[PET-OMat-S (machine-learned potential)] stannite SnMnCu2S4 [I-42m], +1% biaxial strain in the (110) plane: energy relative to the unstrained cell = 1.460 meV/atom, mean in-plane stress, positive in tension = 1.130 GPa